1. Co diffusion along the coincidence interface of Cu(111) with Ta-terminated trigonal Ta2N(0001), 13:9 lattice match, 13.9° rotation, strains of -1.2% and -1.2% in Ta2N: r²SCAN (remark: this method missed its lab check; an idealized interface) migration barrier of the pair of substitutional Co and a vacancy on Cu sites (along [-101]) 1.40 eV, migration barrier of the pair of substitutional Co and a vacancy on Cu sites (along [1-21]) 1.40 eV